Computed values

Compound & Space group & System & Theory & Remark & Result \\
\hline
silicon carbodiimide nitride & #41 & Al atom occupying a C lattice site (AlC), with the pure elements as reservoirs & rev-vdW-DF2 with HSE06 band edges & not converged with the cell's size; not checked against measurements & formation energy with Fermi level in mid gap 1.62 eV; most stable charge with Fermi level in mid gap -1 e \\
pristine Mo(110) & - & C atom (bonded to 2 H and 2 C; one of 2 alike) of intact adsorbed (benzene)(1,3-cyclohexadiene)ruthenium, coverage 0.89 per nm² & r²SCAN ΔSCF on r²SCAN+rVV10 geometries & not checked against measurements; partly dissociated, with a bond stretched by over 18% & initial-state part of the C 1s shift (relative to C bonded to 2 H and 2 C in gaseous Ru(C6H6)(chd), after adding the adsorbate-free surface's work function) 2.04 eV \\